First-principles data

Crystal; Case; Method; Remark; Result
HfSiO4 glass; Ta_Hf defect, mean over sites; r²SCAN; "the same calculation in HSE06 failed its lab check; a learned potential made the glass"; "charge-state transition level (0/+1) referenced to the VBM 3.72 eV; acceptor ionization energy (−1/0) 4.21 eV; charge-state transition level (−1/+1) referenced to the VBM 3.96 eV"
SiC:H glass (58 at.% Si, 20 at.% C and 22 at.% H, density 1.937 g/cm³); -; r2SCAN with HSE06's shift; "a learned potential made the glass; this method failed a lab check: refractive index"; refractive index at 633 nm 3.059
Hf–Ta–Ge–O glass (12.9 at.% Hf, 11.6 at.% Ta, 6.9 at.% Ge and 68.6 at.% O); -; r2SCAN+rVV10; a learned potential made the glass; "harmonic lattice specific heat CV at 500 K 0.365 kJ/(kg K); harmonic lattice specific heat CV at 600 K 0.379 kJ/(kg K)"
amorphous As36Ga19Se45; -; r2SCAN+rVV10; a learned potential made the glass; "harmonic lattice specific heat CV at 100 K 0.222 kJ/(kg K); harmonic lattice specific heat CV at 150 K 0.270 kJ/(kg K); harmonic lattice specific heat CV at 200 K 0.292 kJ/(kg K); harmonic lattice specific heat CV at 250 K 0.305 kJ/(kg K); harmonic lattice specific heat CV at 300 K 0.312 kJ/(kg K); harmonic lattice specific heat CV at 400 K 0.319 kJ/(kg K)"
Al2SiO5 glass; Co_Al defect, mean over sites; HSE06; "this method failed its lab check; a learned potential made the glass; HSE06 spreads holes too much in silica; only 3 of 6 sites gave a value"; effective Hubbard U in charge state 0 2.43 eV
La2Si2O7 glass; Li_i defect, mean over sites; HSE06; "this method failed its lab check; a learned potential made the glass; the carrier often lies away from the defect"; "charge-state transition level (0/+1) referenced to the VBM 5.00 eV; donor ionization energy (0/+1) 0.84 eV"
Al–Ti–Si–O glass (21.8 at.% Al, 11.5 at.% Ti, 3.7 at.% Si and 63 at.% O); -; r2SCAN with HSE06's shift; a learned potential made the glass; "calculated Tauc band gap 4.284 eV; refractive index at 633 nm 1.871"
Si–B–O–N glass (38.4 at.% Si, 4.3 at.% B, 5.7 at.% O and 51.6 at.% N); -; r2SCAN+rVV10; a learned potential made the glass; "harmonic lattice specific heat CV at 500 K 0.976 kJ/(kg K); harmonic lattice specific heat CV at 600 K 1.05 kJ/(kg K)"
Al–Mg–O glass (30.9 at.% Al, 11.4 at.% Mg and 57.7 at.% O); -; r2SCAN+rVV10; "a learned potential made the glass; this method failed its lab check; its conductivities tend to be low"; "vibrational thermal conductivity at 100 K in the Allen–Feldman model 0.591 W/m-K; vibrational thermal conductivity at 150 K in the Allen–Feldman model 0.924 W/m-K; vibrational thermal conductivity at 200 K in the Allen–Feldman model 1.17 W/m-K; vibrational thermal conductivity at 250 K in the Allen–Feldman model 1.35 W/m-K; vibrational thermal conductivity at 400 K in the Allen–Feldman model 1.63 W/m-K; vibrational thermal conductivity at 500 K in the Allen–Feldman model 1.73 W/m-K"
SiSbTeSe glass (atomic ratio Si:Sb:Te:Se = 12:19:28:41); -; r2SCAN+rVV10; "a learned potential made the glass; this method failed its lab check; its conductivities tend to be low"; "vibrational thermal conductivity at 100 K in the Allen–Feldman model 0.120 W/m-K; vibrational thermal conductivity at 150 K in the Allen–Feldman model 0.126 W/m-K; vibrational thermal conductivity at 200 K in the Allen–Feldman model 0.128 W/m-K; vibrational thermal conductivity at 250 K in the Allen–Feldman model 0.130 W/m-K; vibrational thermal conductivity at 400 K in the Allen–Feldman model 0.131 W/m-K; vibrational thermal conductivity at 500 K in the Allen–Feldman model 0.132 W/m-K"
glassy FeCoB (atomic ratio Fe:Co:B = 44:36:20); -; r²SCAN; a learned potential made the glass; mass density ρm 7.77 g/cm^3
SnGeSe glass (atomic ratio Sn:Ge:Se = 5:38:57); -; r2SCAN+rVV10; "a learned potential made the glass; this method failed its lab check; its conductivities tend to be low"; vibrational thermal conductivity at 600 K in the Allen–Feldman model 0.183 W/m-K
amorphous Ge37Sb5Se58; -; r2SCAN+rVV10; a learned potential made the glass; mass density ρm 4.62 g/cm^3
amorphous In48Zn26Zr26 oxide; -; r²SCAN; a learned potential made the glass; static dielectric constant 17.389
amorphous Si94Al6 oxynitride with 76% N; -; r2SCAN+rVV10; a learned potential made the glass; "dens. 2.958 g/cm^3; Young's modulus E 224.926 GPa; cation coordination number (mean) 4.000; average nearest-neighbor bond length 1.728 Å; formation energy per atom -1.463 eV per atom"
InAsSe glass (atomic ratio In:As:Se = 9:40:51); -; r2SCAN+rVV10; a learned potential made the glass; mass density ρm 4.76 g/cm^3
Hf–La–Si–Ba–O glass (20.7 at.% Hf, 10 at.% La, 2.9 at.% Si, 2.1 at.% Ba and 64.3 at.% O); -; r2SCAN+rVV10; a learned potential made the glass; mass density ρm 7.60 g/cm^3
GeTeSe glass (atomic ratio Ge:Te:Se = 30:43:27); -; r2SCAN+rVV10; a learned potential made the glass; mass density ρm 4.97 g/cm^3
HfO2 glass; Al_i defect, mean over sites; r²SCAN; "the same calculation in HSE06 failed its lab check; a learned potential made the glass"; "charge-state transition level (+2/+3) referenced to the VBM 3.66 eV; charge-state transition level (+1/+2) referenced to the VBM 3.38 eV; charge-state transition level (+1/+3) referenced to the VBM 3.52 eV"
GeTe glass (atomic ratio Ge:Te = 42:58); -; r2SCAN+rVV10; a learned potential made the glass; mass density ρm 5.57 g/cm^3
Zr–Ge–Hf–O glass (30 at.% Zr, 1.7 at.% Ge, 1.7 at.% Hf and 66.7 at.% O); -; r2SCAN+rVV10; a learned potential made the glass; mass density ρm 5.69 g/cm^3
amorphous Al45Ge39B16 oxide; -; r2SCAN with HSE06's shift; a learned potential made the glass; "calculated Tauc band gap 4.788 eV; refractive index at 633 nm 1.678"
amorphous Si74Al26 oxide; -; r2SCAN+rVV10; a learned potential made the glass; "dens. 2.325 g/cm^3; Young's modulus E 74.578 GPa; cation coordination number (mean) 4.014; average nearest-neighbor bond length 1.653 Å; formation energy per atom -2.984 eV per atom"
GeS glass (atomic ratio Ge:S = 42:58); -; r2SCAN+rVV10; "a learned potential made the glass; this method failed its lab check; its conductivities tend to be low"; "Allen-Feldman thermal conductivity at 300 K 0.238 W/m-K; α(300 K) 0.161 mm²/s"